Simulation summary

## HfZrO$_{4}$ (HZO) (space group Pc, #7), $\mathrm{In_{i}}$, ordered phase of the alloy, lowest-energy point on the hopping path
HSE06 hybrid DFT results
remark: a rival form or path lies close; not checked against measurements
charge-state +1 relaxation volume, Fermi level pinned to the valence band edge: 20.5 Å^3
defect relaxation volume in charge state +1 at E$_{F}$ = E$_{CBM}$: 22.3 Å^3

## hydroxylated α-cristobalite SiO$_{2}$(101) with 4.9 single silanols per nm², reaction O-Hf(OMe)3* + H2S → O-Hf(OMe)2(SH)* + MeOH (co-reactant's ligand exchange; following O-H* + Hf(OMe)4 → O-Hf(OMe)3* + MeOH; the grafted Hf is bonded to one O and one OH of the surface), 1.63 nm² simulation cell
transition-state theory on ωB97M-V//r2SCAN+rVV10 results
remark: r2SCAN+rVV10 missed its lab check on barriers; the products lie above the transition state
log10 of the reaction rate per free site in s⁻¹ from the gas at 1 Torr and 100 °C: 2.8
log10 of the reaction rate per free site in s⁻¹ from the gas at 1 Torr and 200 °C: 2.6
log10 of the reaction rate per free site in s⁻¹ from the gas at 1 Torr and 300 °C: 2.5
log10 of the reaction rate per free site in s⁻¹ from the gas at 1 Torr and 400 °C: 2.4
log10 k (s⁻¹) for barrier crossing from the adsorbed state, 100 °C: 7.5
log10 k (s⁻¹) for barrier crossing from the adsorbed state, 200 °C: 8.3

## rutile titanium dioxide (space group P4$_{2}$/mnm, #136), $\mathrm{Ag_{Ti}}$
r2SCAN with HSE06 band edges results
E$_{ZPL}$ (hole capture, initial charge -3): 1.86 eV
relaxation energy E$_{rel}$ (hole capture, initial charge -3): 0.63 eV
avg. phonon energy (h⁺ capture at q = -3): 75 meV
lower limit on the Huang–Rhys factor for hole capture by a center of charge -3: 8.4
classical barrier height E$_{b}$ for nonradiative h⁺ capture at q = -3: 0.60 eV
emission FWHM at 300 K for hole capture in charge state -3: 0.54 eV

## low-density amorphous InGaZnO$_{4}$ (5.24 g/cm³), O atom (bonded to 1 In, 1 Ga and 1 Zn at 1.88 to 2.01 Å), defect-free, melt-quenched sample 2
LAK on r2SCAN geometries results
remark: such values missed their lab check; a learned potential made the glass
NQCC C_Q for ¹⁷O: -4.12 MHz

## the gas-phase dissociative ionization e⁻ + SiCl2(NH3) → SiCl2⁺ + NH3 + 2 e⁻
CCSD(T)//ωB97X-D3(BJ) results
remark: not checked against measurements
thermochemical threshold E$_{th}$(0 K): 10.46 eV

## COF$_{2}$ on clean Cu(111), molecular adsorbate, areal density 1.14 nm⁻²
r2SCAN+rVV10 results
nearest nonbonded approach of adsorbate O to surface Cu: 2.85 Å
largest adsorption-induced change in C-O bond length: 0.005 Å
largest adsorption-induced change in C-F bond length: -0.003 Å

## gallium zinc oxide (amorphous, 5 Ga per 1 Zn), O atom (bonded to 3 Ga; to 3 Ga and 1 Zn without the defect; 3.78 Å from the defect) at interstitial H (charge -1; as a hydroxyl; nearest metals Ga at 2.3 Å, Zn at 2.8 Å, Ga at 3.0 Å, Ga at 3.1 Å and Ga at 3.1 Å)
r2SCAN meta-GGA results
remark: such values missed their lab check; a learned potential made the glass; metals trap two of the electrons, and in HSE06 such forms are almost never as stable as charge +1
NQCC C_Q for ¹⁷O: 4.93 MHz
quadrupole asymmetry parameter η: 0.24

## regular indium-oxygen bond near the interface of amorphous SiO$_{2}$ on amorphous InGaZnO$_{4}$, 1.8 Å into the amorphous InGaZnO4 from interface 1, total charge 0, reaction: among the atoms of In-O + HF, a step that breaks In-O, In-O, Zn-O, Zn-F, Zn-O and O-H and forms In-O, In-F, Zn-O, Zn-O and O-H
r2SCAN + harmonic transition-state theory results
remark: one path at one site in one model; a more direct path may be much lower; may include a change elsewhere in the stack; only H's modes are counted; no tunnelling; not checked against measurements
k$_{f}$,H/k$_{f}$,D at 125 °C: 1.6
k$_{f}$,H/k$_{f}$,D at 400 °C: 1.4
KIE (k$_{H}$/k$_{D}$) of the reverse reaction at 125 °C: 1.7
KIE (k$_{H}$/k$_{D}$) of the reverse reaction at 400 °C: 1.5